DFT results

We ran PBEsol+DMFT on W2TaTi [F-43m] and found that its theoretical band gap is 0.0 eV.
When a neutral H interstitial in Au2Pd5V [I4/mmm] (32-atom supercell) is calculated with HSE12s, the spin polarisation near the Fermi level is 11.03 %, the net spin moment of the cell is 7.94 μB and the largest spin moment on one atom is 1.972 μB.
When Ru at the Zr position (12-fold site) in Zr5Te4 [I4/m] (1/15 substitution) is calculated with PBEsol+DMFT, the largest lasting moment of a d shell in the paramagnet is 0.223 μB and the largest instantaneous moment of a d shell is 1.558 μB.
We ran HSE06 on the neutral O vacancy (site 1 of 4) in Fe2P2O7 [P21/c] (44-atom supercell) and found that its theoretical gap between filled and empty levels is 3.799 eV, its net spin moment of the cell is 32 μB and its largest spin moment on one atom is 3.598 μB.
We ran SG4 on the CoPS (010) surface [P21/c] (8.0 Å thick film) (remark: doubtful: it includes the strain energy of another functional's geometry) and found that its surface energy is 1.7 J/m2.
When the (001) surface of Sc2InN [Cmcm] (4.5 Å film) is calculated with MS1 (remark: doubtful: it includes the strain energy of another functional's geometry), the surface energy is 1.1 J/m2.
When the neutral Mn vacancy in Mn3Nb2Ge [R-3m] (24-atom supercell) is calculated with revTPSS (remark: doubtful), the net spin moment of the cell is 13.58 μB.
When Ba2Cs4Cl4IBr3 [Amm2] is calculated with HSE06 (remark: doubtful), the hole mass (harmonic mean over directions) is 3.694 m_e.
When In2MgSr3 [P4/mmm] is calculated with r2SCAN+SOC (remark: doubtful), the density of states within about 0.2 eV of the Fermi level is 0.668 states/eV per atom.
When vanadium at the Al position in NiAs-type AlAs [P63/mmc] (1/36 substitution) is calculated with r2SCAN, the substitution energy is -0.4 eV.
We ran PBEsol+DMFT on Rh at the Hf position in cubic Hf3N4 (1/12 substitution) and found that its largest lasting moment of a d shell in the paramagnet is 0.096 μB and its largest instantaneous moment of a d shell is 1.248 μB.
We ran PBEsol on CuPd7As2 [I4/mmm] and found that its elastic constant C33 is 207.1 GPa, its elastic constant C44 is 64.76 GPa, its Poisson's ratio (Hill average) is 0.367, its longitudinal speed of sound in a polycrystal is 4.792 km/s, its transverse speed of sound in a polycrystal is 2.194 km/s and its elastic Debye temperature is 296.3 K.
When the WTaO4 (100) surface [Pmn21] (6.9 Å thick film) is calculated with r2SCAN, the density of states within about 0.2 eV of the Fermi level is 0.156 states/eV per atom.
We ran PBEsol on the (010) surface of Ca6PdAu5 [Cmmm] (15.1 Å film) and found that its density of states within about 0.2 eV of the Fermi level is 0.628 states/eV per atom.
We ran PBEsol on S at the B position (next to 2 B) in RhW3B3 [Cmcm] (1/18 substitution) and found that its substitution energy is 3.6 eV.
We ran LDA on a neutral As vacancy (site 4 of 5) in Al8PAs5Sb2 [Cm] (32-atom cell, from the pure elements) (remark: doubtful: it includes the strain energy of another functional's geometry) and found that its formation energy is 3.6 eV.
We ran PBEsol on the Sc3GeS2 (11-20) surface [P-3m1] (7.4 Å thick film) and found that its surface energy is 1.3 J/m2.
When Hf3Te [I-4] is calculated with MS1, the density of states within about 0.4 eV of the Fermi level is 0.661 states/eV per atom.
When the WTiO5 (010) surface [Cm] (7.6 Å thick film) is calculated with HISS, the theoretical smallest direct gap is 4.755 eV.
When a neutral W vacancy (site 3 of 3) in W3MoS5Te3 [Cm] (24-atom cell) is calculated with HSE06+D3(BJ), the theoretical gap between filled and empty levels is 0.275 eV.
When Ta at the Nb position in Zn2Pd3Nb [P4/mmm] (1/4 substitution) is calculated with r2SCAN+SOC, the density of states within about 0.4 eV of the Fermi level is 0.397 states/eV per atom.
We ran PET-OMat-S (machine-learned potential) on Hf2S [P-3m1] and found that its volume is 19 Å³/atom.
When PrRuGe [P4/nmm] is calculated with r2SCAN, the magnetic moment is 0.9 μB/atom.
We ran PBEsol on the BiAgYb (11-20) surface [P63mc] (9.6 Å thick film) and found that its surface energy is 0.8 J/m2.